Calculated properties

Compound & Case & Functional & Remark & Result \\
\hline
amorphous InGaZnO4 of low density (4.75 g/cm³) & Ga atom (bonded to 4 O; 3.14 Å from the defect) at interstitial H (charge -1; as H on metal; nearest metals In at 1.8 Å, Ga at 2.7 Å, Zn at 2.8 Å, Ga at 3.1 Å and In at 3.3 Å) & r2SCAN & such values missed their lab check; a learned potential made the glass; usually not the lowest form at this charge & ⁷¹Ga C_Q -10.8 MHz; electric-field-gradient (EFG) asymmetry η 0.54 \\
sublimation 1/2 Zn2(C5Me5)2(s) → ZnC10H15(g) & molecular solid, space group: P-1, formula units per primitive cell: 2 & PBE0-D4//rev-vdW-DF2 & the same calculation in rev-vdW-DF2 missed its lab check on differences between like compounds & energy of sublimation in the static-lattice approximation 206.7 kJ/mol; solid-to-gas enthalpy change at 298 K 201.0 kJ/mol \\